DFT results

PBE gives PbZrS₃ (space group P4mm) (remark: doubtful) a mh* (harmonic average over directions) of 0.627 m_e.

LDA predicts that Pb9TiO11 (space group P4) (-2.25% biaxial strain in the (001) plane, other dimensions held) has a mh* (harmonic average over directions) of 1.445 m_e.